When BInN₂ [Cm] is calculated with rVV10 (remark: doubtful: the result may have an error that comes from the set-up or the analysis), the average distance from the In site to its first coordination shell is 2.276 Å.
When In4GeO8 [C2/m] is calculated with PBEsol, the average distance from the In site to its first coordination shell is 2.129 Å.